DFT results

WC gives RuRhCo2Ni (space group Cm) (remark: doubtful: it includes the strain energy of another functional's geometry) an energy of mixing from RuRhCo3 and RuRhNi3 in the Cm structure of -2.400 meV/atom.